Computed values

TiNbC (#156), Ta-for-Nb substitution (Ta_Nb), on 1 of 9 sublattice sites; MACE-MPA-0 (machine-learned potential); substitution energy -0.11 eV
HgS (P3221), I substituting for S, 1 in 12; PBE+D3 (remark: doubtful: it includes the strain energy of another functional's geometry); substitution energy 0.63 eV
SnGe9Si2 (#156), Bi-for-Sn substitution (Bi_Sn), on 1 of 4 sublattice sites; WC (remark: doubtful: it includes the strain energy of another functional's geometry); substitution energy 0.84 eV
Cd6S5Se (#156), Bi-for-Cd substitution (Bi_Cd) (site 3 of 6), on 1 of 18 sublattice sites; SevenNet-l3i5 (machine-learned potential); substitution energy 1.17 eV
SnPtSe4 (#164), Bi-for-Sn substitution (Bi_Sn), on 1 of 4 sublattice sites; DFT (r2SCAN) (remark: doubtful: it includes the strain energy of another functional's geometry); substitution energy 0.92 eV
zincblende gallium bismide, In-for-Ga substitution (In_Ga), on 1 of 16 sublattice sites; PBEsol+D3 (remark: doubtful: it includes the strain energy of another functional's geometry); substitution energy 0.09 eV
RbAu3Se2 (P-3m1), Sb substituting for Se, 1 in 12; revPBE+D3(BJ) (remark: doubtful: it includes the strain energy of another functional's geometry); substitution energy 1.55 eV
PbZnS2 (P63mc), Ag substituting for Pb, 1 in 8; rev-vdW-DF2; substitution energy 1.52 eV
ordered Hf0.5Zr0.5SSe (#164), Te-for-S substitution (Te_S), on 1 of 8 sublattice sites; PET-OMAD-S+D3(BJ) (machine-learned potential); substitution energy 1.44 eV
Ga2BP3 (#6), In-for-Ga substitution (In_Ga) (site 4 of 4), on 1 of 8 sublattice sites; PET-OMAD-S (machine-learned potential); substitution energy 1.17 eV
Hf5N5O2 (#12), Zr-for-Hf substitution (Zr_Hf) (next to 4 N and 2 O), on 1 of 15 sublattice sites; DFT (PBE) (remark: doubtful); substitution energy 0.13 eV
CuZnO2 (#156), N-for-O substitution (N_O) (next to 3 Cu and 1 Zn), on 1 of 18 sublattice sites; DFT-LDA (remark: doubtful: it includes the strain energy of another functional's geometry); substitution energy 2.60 eV
ordered PbS0.75Se0.25 (#123), N-for-S substitution (N_S) (site 1 of 2), on 1 of 12 sublattice sites; MACE-MPA-0 (machine-learned potential); substitution energy 2.94 eV
Ge3Si2C (#156), Ga-for-Si substitution (Ga_Si) (next to 4 Ge), on 1 of 8 sublattice sites; PET-OMat-S (machine-learned potential); substitution energy 0.26 eV
BiVS4 (#187), Cd-for-Bi substitution (Cd_Bi), on 1 of 4 sublattice sites; DFT-LDA (remark: doubtful: it includes the strain energy of another functional's geometry); substitution energy -0.45 eV
Na3SbO3 (I-43m), P substituting for O, 1 in 12; DFT (PBEsol); substitution energy 5.09 eV
Sc2Ge2S5 (#164), As-for-S substitution (As_S) (next to 3 Ge and 3 Sc), on 1 of 20 sublattice sites; rev-vdW-DF2; substitution energy 1.70 eV
Hg2Zn4Se3Te3 (P3m1), I substituting for Te (site 2 of 3), 1 in 9; PBE+D3 (remark: doubtful: it includes the strain energy of another functional's geometry); substitution energy 0.39 eV
TiN (titanium(III) nitride), Nb-for-Ti substitution (Nb_Ti), on 1 of 16 sublattice sites; MACE-MPA-0 (machine-learned potential); substitution energy 1.56 eV
In6PAs5 (P3m1), Sb substituting for As (site 2 of 5), 1 in 20; optB88-vdW (remark: doubtful: it includes the strain energy of another functional's geometry); substitution energy 0.40 eV
rutile-type ZrO2 (P42/mnm), Hf substituting for Zr, 1 in 8; DFT (r2SCAN) (remark: doubtful); substitution energy -0.22 eV
InSbSeTe2 (R3m), As substituting for Te (6-fold site), 1 in 14; r2SCAN+D3(BJ); substitution energy 0.95 eV
ordered CdSe0.75S0.25 (#215), P-for-S substitution (P_S), on 1 of 4 sublattice sites; BLYP+D3 (remark: doubtful: it includes the strain energy of another functional's geometry); substitution energy 2.25 eV
ScSe (scandium monoselenide) (#139), I-for-Se substitution (I_Se), -1.6% biaxial strain in the (001) plane, 1/16 doping; PET-OMat-S (machine-learned potential); substitution energy 2.57 eV
Te (P3121), Sb substituting for Te, 1 in 27; MACE-MPA-0 (machine-learned potential) (remark: doubtful: this method may have relaxed the cell to another structure than the given one); substitution energy -0.22 eV
ordered Ge0.1Si0.9 (#8), B-for-Si substitution (B_Si) (site 3 of 9), on 1 of 27 sublattice sites; TPSS (remark: doubtful: it includes the strain energy of another functional's geometry); substitution energy 0.72 eV
Sn3SiGe4 (P3m1), Sb substituting for Si, 1 in 4; PET-OMat-S (machine-learned potential); substitution energy -0.14 eV
BN, Zn at the B position in a sheet, biaxially strained in plane by +1.6%, doped at 1 in 16; DFT (PBEsol); substitution energy 6.50 eV
chalcopyrite AgAlS2 (I-42d), Co substituting for Ag, 1 in 8; DFT (PBE) (remark: doubtful: it includes the strain energy of another functional's geometry); substitution energy 1.17 eV
ordered Ge0.5Si0.5O2 (#65), B-for-Si substitution (B_Si), on 1 of 4 sublattice sites; MACE-MPA-0 (machine-learned potential); substitution energy 4.35 eV
beta-moly disilicide, Sn-for-Mo substitution (Sn_Mo), on 1 of 9 sublattice sites; PBE+rVV10L (remark: doubtful: it includes the strain energy of another functional's geometry); substitution energy 6.38 eV
KMn2As2 (#139), Cu-for-Mn substitution (Cu_Mn), on 1 of 10 sublattice sites; DFT (r2SCAN) (remark: doubtful: it includes the strain energy of another functional's geometry); substitution energy 0.72 eV